DFT results

compound & space group & case & functional & remark & result \\
\hline
h-BN & - & boron vacancy defect (Vac$_{\mathrm{B}}$), at the measured lattice, charge 0, spin 1/2, about C2v symmetry, nucleus: N with 2 B at 1.41 Å, 2.76 Å from the atom with the most spin & HSE06 hybrid DFT & may be spin-contaminated & a$_{iso}$(¹⁴N) -61.9 MHz; ¹⁴N anisotropic hyperfine constant b (A∥ = a + 2b) -36.0 MHz; ¹⁴N quadrupole coupling constant e²qQ/h 5.47 MHz; asymmetry of the EFG tensor 0.29; N↑ − N↓ in the atom's Voronoi cell -0.750 electrons; PAW-sphere s spin population of the atom -0.032 electrons \\
wurtzite AlN & P63mc & Li on Al's site next to Y on Al's site, charge -1, spin 1/2, about Cs symmetry, nucleus: N with 4 Al at 1.89 to 1.91 Å, 2.95 Å from the atom with the most spin, mean of 2 alike & DD-PBE0 on HSE06 geometries & - & a$_{iso}$(¹⁴N) 2.86 MHz; ¹⁴N anisotropic hyperfine constant b (A∥ = a + 2b) 1.74 MHz; ¹⁴N quadrupole coupling constant e²qQ/h -0.16 MHz; N↑ − N↓ in the atom's Voronoi cell 0.029 electrons \\